According to MS0, a tetragonal Ba1 F1 La1 S2(1 0 0) slab [P4/nmm] (8.3 Å film) (remark: doubtful: it includes the strain energy of another functional's geometry) has a surface formation energy of 0.6 J m⁻².